Simulation summary

According to r2SCAN+rVV10, monoclinic (P21/c) ZrO2 with Dy on 12.5% of the cation sites and compensating vacancies on 3.12% of the O sites (stress-free, one quasi-random Zr28Dy4O62 cell) has an effective coordination number of Dy of 6.6, a mean bond length of Dy of 2.290 Å, an effective coordination number of Zr of 6.5, a mean bond length of Zr of 2.136 Å, an effective coordination number of O of 3.4 and a mean bond length of O of 2.149 Å.